1. Ag3LiSc4Se8 [I-4]: hybrid DFT (HSE06) mixing energy relative to ScAgSe2 and ScLiSe2 in the P-421m structure -0.208 meV per atom